Calculated properties

formula; symmetry; case; theory; remark; result
GeTe; R3m; polar rhombohedral structure, in uniaxial strain normal to (11-20), lateral lattice held; DFT-r2SCAN; -; "separation of the germanium–tellurium neighbours most extended by the load at 0% applied tensile strain 3.297 Å; separation of the germanium–tellurium neighbours most extended by the load at 1.2% applied tensile strain 3.318 Å; separation of the germanium–tellurium neighbours most extended by the load at 3% applied tensile strain 3.355 Å"
Cr at the Σ11 (113)[11̄0] symmetric tilt grain boundary in bcc Mo; -; most stable site, one solute atom per 0.99 nm²; DFT-r2SCAN; -; "solute-to-nearest-Mo distance for the Cr solute 2.39 Å; Q_Bader(Cr solute) 0.05 e; Hirshfeld magnetic moment of the Cr solute 0.00 μ_B; Voronoi atomic volume of segregated Cr 13.9 Å3"
rhenium (Re); P6₃/mmc, no. 194; free-standing wire, 0.48 nm across and running along [101̄0],, 6 atoms per repeat, 300 K, current along the wire; DFT-r2SCAN; "not checked against measurements; magnetic here, unlike the bulk, perhaps spuriously; functionals differ widely on its moments; another spin state competes; another spin state is nearly tied, and may conduct very differently"; "ballistic Landauer conductance at μ − EF = -0.2 eV 1.96 G₀; ballistic Landauer conductance at μ − EF = -0.1 eV 2.09 G₀; ballistic Landauer conductance at μ − EF = +0.1 eV 1.33 G₀; ballistic Landauer conductance at μ − EF = +0.2 eV 1.01 G₀"
tantalum nitride (TaN); P6̄2m, no. 189; boron trapped by the tantalum vacancy, the lowest of the inequivalent Ta sites, B next to 2 N; DFT-r2SCAN; -; "minimum B-N distance 1.55 Å; off-center displacement of B from the vacancy at the nearest ideal Ta site 0.88 Å"
amorphous Ga-Zn oxide (Ga:Zn = 1:5); -; O atom (bonded to 2 Ga and 2 Zn at 1.88 to 2.29 Å), defect-free, quenched sample 6; HSE06 on r²SCAN geometries; "such values missed their lab check; a learned potential made the glass"; ¹⁷O C_Q 3.18 MHz
ordered Ga₀.₁₂₅Al₀.₈₇₅N; Cm, no. 8; substitutional B impurity at the Ga site (B_Ga), an ordered alloy; DD-RSH-CAM; -; "nearest-neighbor B-N distance (charge state +1) 1.53 Å; displacement of B from the lattice site in charge state +1 0.51 Å"
F at an N vacancy near the interface of hexagonal BN with monolayer MoS₂; -; 1.8 Å into the h-BN from interface 1; r²SCAN+rVV10; "one site in one model; shallow levels aren't counted; includes a wider rearrangement of the stack; its depth differs with its charge"; "q_stable at EF = EV(monolayer MoS₂) 2 e; charge state with the lowest formation energy for EF at the CBM of ML MoS₂ 0.00 e"
c-silicon; -; S–Pt complex (S_Si–Pt_Si), charge 0, spin 1, about C3v symmetry, nucleus: Si with 4 Si at 2.35 to 2.36 Å, 5.81 Å from the atom with the most spin, mean of 3 alike; PBEsol on HSE06 geometries; "the ground state is unsure; a mean over unlike nuclei or directions; not a gapped ground state in this method; sensitive to the k-mesh"; ∫(ρ↑ − ρ↓) dV over the atom's Voronoi cell 0.012 electrons
the gas-phase dissociative electron attachment e⁻ + GeMe3(OMe) → GeMe2(OMe)⁻ + CH3; -; -; CCSD(T)//ωB97X-D3(BJ); not checked against measurements; 0 K thermochemical threshold energy 1.89 eV
the reaction AlI3* → AlI2* + I* on Al/Co-terminated CoAl(110) precovered with 6.6 Cl per nm²; -; 0.91 nm² cell; harmonic transition-state theory on rev-vdW-DF2; "this method missed its lab check on clean surfaces' barriers; the layer rearranges into a higher form than its reference, and a lower one may exist; the saddle has no imaginary mode on a rigid slab; may be too fast, as any rise to the separated fragments isn't counted"; "log10 kf(200 °C) in s⁻¹ 3.4; log10 kf(300 °C) in s⁻¹ 5.0; log10 kf(400 °C) in s⁻¹ 6.2"
reaction Rh(cod)(Cp)* → Rh(Cp)* + cod* on Rh(111) precovered with 7.6 CO per nm²; -; 1.57 nm² cell, cod: 1,5-cyclooctadiene; harmonic transition-state theory on RPBE//rev-vdW-DF2; "the barrier may be too high, as the path starts above the reactants' lowest state; any barrier to entering the layer is left out; DFT didn't follow the whole path; may be too fast, as any rise to the separated fragments isn't counted"; log10(sr) at 300 °C, with sr the reactive sticking coefficient without blocking by the layer -34.0
Ir(cyclo[CH₂CHCHCHCHCH])(MeCp)* ⟶ Ir(MeCp)* + cyclo[CH₂CHCHCHCHCH]* over iridium(100); -; -; harmonic transition-state theory on RPBE//rev-vdW-DF2; "a bond is so stretched that an adsorbate may be little more than its pieces; an adsorbate's ring lies on the surface, and has nearly left its metal; the barrier may be too low, as DFT didn't follow the whole path"; "log10 kf(200 °C) in s⁻¹ 8.6; log10 kf(300 °C) in s⁻¹ 9.3; log10 kf(400 °C) in s⁻¹ 9.8"
AlI₃ on Al-terminated ZrAl₃(110) with the ZrAl₃-type (D0₂₃) structure; -; -; r²SCAN+rVV10//rev-vdW-DF2; "the same calculation in rev-vdW-DF2 missed its lab check; some starts fell apart, so it may be short-lived"; "adsorbate binding energy (negative = attractive) -2.60 eV; formation energy w.r.t. Al(s) + HI(g) + H₂(g) -5.44 eV"
hydroxylated α-cristobalite SiO₂(101) (single silanols, 4.9 OH/nm²); -; "C atom (in C2H6Ga; bonded to 3 H and C) of the adsorbed product of the step O-GaEt2* → O-GaHEt* + CH2=CH2 (earlier: GaEt3 binds at O-H and loses Et as C2H6), coverage 0.61 per nm²"; HSE06 ΔSCF on r²SCAN+rVV10 geometries; "not checked against measurements; the product may have lower forms"; C 1s binding energy shift relative to C bonded to 3 H and C in gas-phase GaEt3 -0.41 eV
bare TiC(100); -; ordered monolayer of the amine C4H11N (R-NH2 → RNH2*, R = butyl), 4.29 molecules per nm², 2 per cell; optB88-vdW on rev-vdW-DF2 geometries; "not checked against measurements; noisy by about 0.05 eV"; work function Φ of the uncoated substrate 4.70 eV
rutile SnO2; P42/mnm; In on Sn's site next to Nb on Sn's site, charge +1, spin 1/2, about Cs symmetry, nucleus: O with 2 Sn at 2.16 to 2.18 Å and 1 In at 2.28 Å, with the most spin; PBEsol on HSE06 geometries; -; "¹⁷O hyperfine coupling (Axx + Ayy + Azz)/3 -16.1 MHz; uniaxial hyperfine constant b of the oxygen-17 nucleus (A∥ = a + 2b) -60.3 MHz; CQ(¹⁷O) -2.38 MHz; ∫(ρ↑ − ρ↓) dV over the atom's Voronoi cell 0.424 electrons"
ZrO₂:In (Pca2₁, 6.25% cation-site substitution, 1.56% of O sites vacant for charge balance); -; (001) film at -2% biaxial strain, one quasi-random Zr30In2O63 cell, uniform polarization reversal through the tetragonal structure; r²SCAN+rVV10; "this method missed its lab check; real films switch at far lower fields"; "theoretical intrinsic coercivity from the steepest slope of the polarization-reversal path, forward 8.4 MV/cm; homogeneous-switching coercive field from the path's steepest slope, backward 9.4 MV/cm"
the gas-phase protolysis MoHCp(CO)3 + HI → MoHI(CO)3 + CpH; -; -; PBE0-D3(BJ)//ωB97X-D3(BJ); the same calculation in ωB97M-V missed its lab check on activation energies; ΔH‡(298 K) relative to separated reactants on the singlet surface 124.1 kJ mol⁻¹
NbP; I41md; free-standing 1.84 nm thick (100) film, 11 atomic layers; PBEsol on rescaled r²SCAN geometries; functionals differ widely on its moments; density of states at the Fermi level 0.220 states/(eV atom)
ruthenium monosilicide (RuSi); Pm3̄m, no. 221; free-standing wire, 0.96 nm across and running along [110],, 24 atoms per repeat, as Ru12Si12, 300 K, current along the wire; RPBE on rescaled r²SCAN geometries; not checked against measurements; "ballistic Landauer conductance at μ − EF = -0.2 eV 7.12 G₀; ballistic Landauer conductance at μ − EF = -0.1 eV 7.03 G₀; ballistic Landauer conductance at μ − EF = +0.1 eV 6.45 G₀; ballistic Landauer conductance at μ − EF = +0.2 eV 6.33 G₀"
interstitial H in amorphous In-Ga-Sn-Zn oxide (In:Ga:Sn:Zn = 2:1:1:2); -; mean over sites; HSE06 (relaxed in HSE06); "a learned potential made the glass; not checked against measurements; the RPA puts such levels lower in energy"; depth of the (+1/-1) level below the conduction band edge with only the hydride included in charge state -1 -1.05 eV
bare NiAl(110); -; "surface Al atom (bonded to 6 Ni and 2 Al, and to N of the adsorbate; 0.2 Å above the adsorbate-free surface's top heavy atom) beside intact adsorbed EtNH2, coverage 1.08 per nm²"; PBEsol ΔSCF on r²SCAN+rVV10 geometries; its lab check passed, but had no case like this; aluminum 2p3/2 core-electron binding energy shift (ΔCEBE) from the same level in the substrate 0.31 eV
zinc-blende gallium arsenide; F4̄3m, no. 216; W in an interstitial position (Wᵢ), charge +3, spin 3/2, about Td symmetry, nucleus: As with 4 Ga at 2.37 to 2.47 Å, 5.06 Å from the atom with the most spin, mean of 4 alike; DFT-HSE06; "the isotropic part lacks core polarization; in a test radical the isotropic part was over 25% off the all-electron value"; "⁷⁵As isotropic hyperfine coupling constant a_iso 8.89 MHz; ⁷⁵As anisotropic HFCC (A∥ − A_iso)/2 2.18 MHz"
unsupported (111) thin film of brookite-phase TiO₂ with 4 cation layers; -; indexed on a 9.2 × 5.4 × 5.1 Å cell, with 7 H2O taken up on each face per 74 Å² cell; PBEsol on r²SCAN+rVV10 geometries; "not checked against measurements; some molecules are loosely bound and turn easily; sensitive to the arrangement of H"; absolute value of the vacuum-level discontinuity across the film 0.02 eV
Si–O bond scission in aqueous Si(OH)₂F-OSi(OH)₃, a molecular model of SiO₂, by H2O with the aid of HF; -; 3 further explicit waters, etchant at 1 mol/L, an alternative to the lowest path found, associative path; ωB97M-V/C-PCM//B3LYP-D4; this method missed its lab check; effective activation Gibbs energy at 25 °C (maximum rise above the lowest preceding minimum, reactants included) 73.3 kJ mol⁻¹
PtAl; P2₁3, no. 198; self-supporting film (orientation (100), thickness 0.73 nm), 6 atomic layers, both faces Al/Pt-terminated and cut 0.92 Å above the next Al/Pt layer, 300 K, current along the less conductive in-plane <100> axis; RPBE on rescaled r²SCAN geometries; not checked against measurements; "ballistic conductance per unit width at E − EF = -0.2 eV 4.07 G₀/nm; ballistic conductance per unit width at E − EF = -0.1 eV 4.11 G₀/nm; ballistic conductance per unit width at E − EF = +0.1 eV 5.00 G₀/nm; ballistic conductance per unit width at E − EF = +0.2 eV 4.99 G₀/nm"
rearranged form of bare β-Si3N4(0001); -; recoil ejection of Si from the surface, kick along the outward normal to the Si atom, which has 4 Si-N bonds to the surface and lies 0.61 Å below the highest atom, 1.50 nm² cell at 0 K; DFT-r2SCAN; not checked against measurements; neutral Si removal energy at frozen geometry 14.46 eV
interstitial C near the interface of SiO2 on 4H-SiC(1-100); -; 0.6 Å into the amorphous SiO2 from interface 2, bonded to 1 O + 1 Si at charge +2, bonded to 3 Si at charge -2; TASK; "one site in one model; one charge is only metastable; includes a wider rearrangement of the stack; its rebonding leaves an atom further out short of a bond; the defect moves or rebonds away from this site; the same calculation in HSE06 missed its lab check"; -1/-2 trap level above the valence band edge of 4H-SiC 3.02 eV
scission of Mo(CO)₆* into Mo(CO)₅* and CO* on Si-terminated MoSi₂ (112) in its tetragonal form, precovered with 19.4 Mo atoms per nm²; -; 1.65 nm² cell; RPBE//rev-vdW-DF2; "only an estimate, as no saddle converged; the clean surface's value is doubtful"; transition-state energy relative to that on the clean surface, both referenced to the gas phase -4.15 eV
amorphous In-Ga-O with In:Ga = 1:2; -; "O atom (bonded to 2 In and 1 Ga; to 2 In and 2 Ga without the defect; 2.19 Å from the defect) at an O vacancy (charge +2; the missing O was bonded to 1 In and 2 Ga; nearest metals Ga at 2.0 Å, Ga at 2.1 Å, In at 2.2 Å, Ga at 3.3 Å and Ga at 3.5 Å)"; HSE06 on r²SCAN geometries; "such values missed their lab check; a learned potential made the glass"; ¹⁷O C_Q 5.67 MHz
monoclinic HfO₂(001) film with Ti₃AlC(001) top and bottom electrodes; -; "O atom (bonded to 2 Hf at 1.97 to 2.04 Å and 1 La at 2.41 Å; bonded to the added La; 2.7 Å into the monoclinic HfO2(001) from the electrode's outer plane) at La on Ti's site (0.5 Å outside the electrode's outer plane) in a stack"; LAK ΔSCF on r²SCAN geometries; "atoms' shifts narrowly missed their lab check; one small model of the interface; atoms move off their sites; the stack's own moments are left out"; O 1s core-level shift (CLS) referenced to the same atom in the defect-free cell -0.23 eV
alpha-alumina; R3̄c, no. 167; H–Ga complex (Hᵢ–Ga_Al), net spin 1 μB at charge -2 and 0 μB at charge -3, in a metastable form at charge -3; DD-r²SCAN; "the pair isn't bound at some charges; such values missed their lab check"; "vertical optical ionization energy, electron to the conduction band, initial charge state -3 2.43 eV; Eem for hole capture at q = -3 (vertical, if radiative) 7.72 eV"